crystal, symmetry, system, experiment, functional, remark, result
YScSi2O7, "C2, #5", "Al at the Si position (Al(Si)), site fraction 1/6", -, r²SCAN, -, substitution energy 2.68 eV
fluorite-type LaH2, Fm-3m, "(110) surface, 7.9 Å film", -, r²SCAN, -, density of states within about 0.2 eV of the Fermi level 0.280 states/eV per atom
ilmenite MgSnO3(11-20) surface, -, 5.3 Å slab, -, r2SCAN+D3(BJ)-ATM, -, electron affinity 4.47 eV
In2AlGaO6, R3, -, -, GGA-PBEsol, -, computed band gap 2.04 eV
TaWS2Se2, "P3m1, #156", -, -, PBE+rVV10L, -, density of states within about 0.4 eV of the Fermi level 0.351 states/eV per atom
CdZnTe2, P3m1, "In substituting for Cd (site 1 of 3), 1 in 9", -, GGA-PBE, -, lattice constant a 4.541 Å; lattice constant c 22.29 Å; mean distance from the doped site to its 4 nearest neighbours 2.909 Å; change in volume per atom 1.120 %
NaBiTi2O6, "C2/m, #12", -, "Na0.5Bi0.5TiO3 (alloy, R3c): optical gap = 3.03 eV (ceramic, direct-gap Tauc plot, UV-visible Tauc plot)", r²SCAN, -, computed widest gap near the Fermi level 3.150 eV; computed gap between filled and empty levels 3.150 eV
AgCrSSe, "R3m, #160", "P at the Se position (P(Se)), site fraction 1/7", -, PET-OMat-S (machine-learned potential), -, substitution energy 0.51 eV
Li2RhPtGa4(10-10) surface, "R-3m, #166", 5.0 Å slab, -, AM05, -, density of states within about 0.2 eV of the Fermi level 0.425 states/eV per atom
PtTe(10-11) surface, "R-3m, #166", 10.1 Å slab, -, GGA-PBEsol, -, density of states within about 0.2 eV of the Fermi level 0.565 states/eV per atom
GaSb(100) surface, "I-4m2, #119", 16.3 Å slab, -, GGA-PBEsol, doubtful, density of states within about 0.2 eV of the Fermi level 0.445 states/eV per atom
Ca2Si3B, "R32, #155", -, -, GGA-PBEsol, doubtful: it includes the strain energy of another functional's geometry, formation energy -0.30 eV per atom